* Al₂InN₆Sc₃ [P3m1]: DFT (r2SCAN) me* 0.46 m_0